Simulation summary

compound; space group; method; formation energy [eV per atom]
In4Ge4O13F; F-43m; r2SCAN; -1.76
Tc3N; P-6m2; r2SCAN; -0.07